First-principles data

When Ba5BiAsO2 (No. 8) is calculated with LAK, the theoretical minimum direct band gap is 1.368 eV.
When CsBrF6 (No. 166) is calculated with SCAN0, the theoretical minimum direct band gap is 6.268 eV and the median optical transition energy E_med is 9.893 eV.
When Ca2ScAgTe4 (No. 10) is calculated with PBEsol, the theoretical minimum direct band gap is 0.550 eV.
We ran optB88-vdW on W2AlInO8 (No. 8) and found that its theoretical minimum direct band gap is 1.086 eV.
When C32H16B2Co2O8 (No. 2) is calculated with SG4, the theoretical minimum direct band gap is 1.602 eV.
When MgTiN2 (No. 122) is calculated with DD-RSH-CAM, the theoretical minimum direct band gap is 4.307 eV.
When C20H10N4S2 (No. 2) (P = 2 GPa) is calculated with B3LYP, the theoretical minimum direct band gap is 1.733 eV.
When C13H6Cl2N3O2 (P21/c) (-3% biaxial strain in the (001) plane) is calculated with HSE06+D3, the theoretical minimum direct band gap is 1.235 eV.
When PCl2 (P-1) is calculated with GW (G0W0 from PBE), the theoretical minimum direct band gap is 4.692 eV.
When InAl5As3P3 (P3m1) is calculated with r²SCAN, the theoretical minimum direct band gap is 1.746 eV.
We ran r2SCANh on HfSn2TiS8 (No. 12) ((001) plane strained biaxially by +3.6%) and found that its theoretical minimum direct band gap is 0.690 eV.
We ran LDA on C5N4 (No. 161) ((11-20) plane strained biaxially by +1%) and found that its theoretical minimum direct band gap is 5.974 eV.